[transition-state theory on optB88-vdW//r²SCAN+rVV10 (no better than guessing on published processes)] bare molybdenum(110) versus amorphous TiO₂, OH coverage 4.1 nm⁻², initial uptake of MoCl5 after the inhibitor pyridine (100 Pa; a full layer wherever it stays), precursor pressure at the surface 10 Pa (remark: r2SCAN+rVV10 missed its lab check on sticking probabilities; first steps on ideal surfaces, not a film's selectivity; one patch of a glass that a learned potential made; this approach missed its lab check on selectivity; uptake on Mo(110) may be too high): log10(R_Mo(110)/R_TiO₂) for uptake at 250 °C = 0.0